Calculated properties

1. Sn₃GeSi₂ (P3m1), neutral Ge_{Si} (next to 4 Sn), 24-atom cell: PBE mean radial displacement of the defect's first coordination shell (positive outward) 0.036 Å, maximum change in position of a host atom 0.043 Å
2. WMo3S8 (P-6m2), neutral W vacancy, 48-atom cell: PBE+D3(BJ) mean radial displacement of the defect's first coordination shell (positive outward) -0.003 Å, maximum change in position of a host atom 0.077 Å
3. As2Se3 (C2/m), neutral Se vacancy (site 3 of 3), 30-atom cell: PBE+D3(BJ) mean radial displacement of the defect's first coordination shell (positive outward) -0.110 Å, maximum change in position of a host atom 0.357 Å
4. Ti4CdAlC2 (P-6m2), neutral Cd vacancy, 32-atom cell: PBEsol mean radial displacement of the defect's first coordination shell (positive outward) 0.004 Å, maximum change in position of a host atom 0.029 Å
5. WMoS3Se (Cm), neutral Se vacancy, 36-atom cell: PBE+D3(BJ) mean radial displacement of the defect's first coordination shell (positive outward) -0.024 Å, maximum change in position of a host atom 0.096 Å
6. ordered Hf₀.₅Zr₀.₅N (P4/mmm), neutral V_{N} (next to 4 Hf and 2 Zr), under +1% of biaxial strain in the (001) plane, 32-atom cell: PBEsol mean radial displacement of the defect's first coordination shell (positive outward) 0.025 Å, maximum change in position of a host atom 0.054 Å
7. Sc5InN6 (Cmmm), neutral N vacancy (site 1 of 4), 24-atom cell: PBEsol mean radial displacement of the defect's first coordination shell (positive outward) 0.020 Å, maximum change in position of a host atom 0.174 Å
8. Al₃InP₂Sb₂ (P1), neutral In_{Al} (site 1 of 3), 32-atom cell: PBE mean radial displacement of the defect's first coordination shell (positive outward) 0.137 Å, maximum change in position of a host atom 0.140 Å
9. Ge₂SbGaTe₅ (P3m1), neutral Te_{Ga}, 36-atom cell: rev-vdW-DF2 mean radial displacement of the defect's first coordination shell (positive outward) 0.132 Å, maximum change in position of a host atom 0.189 Å
10. Hf₂S₂SeTe (Pm), neutral V_{Te}, 24-atom cell: rev-vdW-DF2 mean radial displacement of the defect's first coordination shell (positive outward) 0.298 Å, maximum change in position of a host atom 0.317 Å
11. Ni₂MnIn (Fm3̄m), neutral V_{In}, 32-atom cell: PBEsol mean radial displacement of the defect's first coordination shell (positive outward) -0.235 Å, maximum change in position of a host atom 0.235 Å
12. marcasite FeTe₂, neutral V_{Fe}, 24-atom cell: r2SCAN mean radial displacement of the defect's first coordination shell (positive outward) 0.047 Å, maximum change in position of a host atom 0.075 Å
13. Ga₅AlN₆ (Cm), neutral Al_{Ga} (site 3 of 5), 24-atom cell: PBEsol mean radial displacement of the defect's first coordination shell (positive outward) -0.042 Å, maximum change in position of a host atom 0.046 Å
14. InGa₂As₂Sb (Cm), neutral In_{Sb}, under -1% of biaxial strain in the (001) plane (on the ordered crystal's own axes), 30-atom cell: PBEsol mean radial displacement of the defect's first coordination shell (positive outward) -0.061 Å, maximum change in position of a host atom 0.446 Å
15. TiCrC₂ (R3̄m), neutral V_{Ti}, 28-atom cell: PBEsol mean radial displacement of the defect's first coordination shell (positive outward) -0.022 Å, maximum change in position of a host atom 0.176 Å
16. ordered Si₀.₅Ge₂.₅N₄ (Pm), neutral V_{N} (site 4 of 8), 28-atom cell: PBEsol mean radial displacement of the defect's first coordination shell (positive outward) -0.105 Å, maximum change in position of a host atom 0.135 Å